First-principles data

decomposition of surface-bound CH3NH to surface-bound CH3N and hydrogen adatom on Ru(10-11) / r²SCAN+rVV10//rev-vdW-DF2 (remark: the same calculation in rev-vdW-DF2 missed its lab check) / reaction barrier measured from the adsorbed reactant 0.74 eV